First-principles data

formula	case	method	remark	mixing energy relative to isostructural InSbTe$_{3}$ and InSbSe$_{3}$ sheets [meV/atom]
In$_{2}$Sb$_{2}$Te$_{5}$Se	nanosheet	DFT (r2SCAN)	doubtful: it includes the strain energy of another functional's geometry	20.24